Calculated properties

intermetallic Ti3MoIr (space group Cmcm, #63), (001) face, 6.6 Å film; MS0; work function 4.50 eV
intermetallic Mg7In (space group C2/m, #12), In_{Mg}× (next to 2 In and 10 Mg), 32-atom cell, Mg-rich; r2SCAN+SOC (remark: doubtful: it includes the strain energy of another functional's geometry); formation energy 0.14 eV
PbAl2ZrO6 (space group P-3m1); GGA-PBEsol; elastic Debye temperature 451.5 K
Sn5Ge6C (space group Cm), neutral Sn-on-Ge antisite (site 5 of 6), 36-atom cell, from the pure elements; r²SCAN; formation energy 0.12 eV
CoPt4Ni (space group P4/mmm); GGA-PBEsol; computed band gap 0.00 eV
intermetallic Ti3Ru4Al (space group Pmmm, #47), Ru_{Al}×, 32-atom cell, from the pure elements; PET-OMat-S (machine-learned potential); formation energy 2.53 eV
SrMgZn2Si2 (strontium magnesium zinc silicide) (space group P-3m1, #164), (11-20) face, 4.2 Å film; GGA-PBEsol; density of states within about 0.2 eV of the Fermi level 0.167 states/eV per atom
NbTi5Si6 (niobium titanium silicide) (space group Immm, #71), Ge_{Si} (site 1 of 3), 1 in 12; r²SCAN; density of states within about 0.4 eV of the Fermi level 0.550 states/eV per atom
intermetallic Mo2IrCo (space group P4/mmm, #123), Mn_{Co}, 1 in 8; BEEF-vdW (remark: doubtful: it includes the strain energy of another functional's geometry); substitution energy 0.19 eV
intermetallic Y8Ir6CuAu (space group I4/mmm, #139); GGA-PBEsol; density of states within about 0.4 eV of the Fermi level 0.507 states/eV per atom; energy of mixing from Y4Ir3Au and Y4Ir3Cu in the P4/mmm structure -0.625 meV/atom
4H hexagonal Ag, (10-11) face, 9.0 Å film; HSE (remark: doubtful: it includes the strain energy of another functional's geometry); surface energy 0.84 J/m2 [experiment: Ag (Fm-3m): mean surface energy 1.14 J/m² (crystal-vapor)]
CaCl2 (calcium chloride), (101) film, about 14 Å thick, with F for the outermost Cl; GGA-PBEsol; mean distance to the nearest neighbour 2.520 Å; height between the outermost atoms 11.04 Å; distance from a replaced site to the nearest atom of the rest of the film 2.201 Å
In4Ga2ScAlO12 (space group P1); r²SCAN; formation energy -2.27 eV/atom
La2AgSi (space group P21/m), (010) surface, 4.4 Å film; mBEEF (remark: doubtful: it includes the strain energy of another functional's geometry); surface energy 0.72 J/m2
Zr3Ta3Al2C4 (zirconium tantalum aluminum carbide) (space group P3m1, #156), Va_{Ta}× (site 1 of 3), 36-atom cell, from the pure elements; MS1 (remark: doubtful: it includes the strain energy of another functional's geometry); formation energy 3.91 eV
intermetallic Ni4AgAl5 (space group P4/mmm, #123), (101) face, 11.3 Å film; optB86b-vdW; computed band gap 0.00 eV